Simulation summary

* YAsS (Pnma): r²SCAN states at the Fermi level per eV per atom of its element (Y 4d) 0.002, states at the Fermi level per eV per atom of its element (As 4s) 0.002, states at the Fermi level per eV per atom of its element (As 4p) 0.010, states at the Fermi level per eV per atom of its element (S 3p) 0.001
* Cs2NaInH6 (Fm-3m): r2SCAN shifted to the HSE06 gap refractive index at long wavelengths 1.90, electronic permittivity 3.61, refractive index at 589 nm 1.97, onset of direct absorption at 1 per μm 4.06 eV, calculated onset above band gap 1.85 eV, onset of direct absorption at 10 per μm 4.77 eV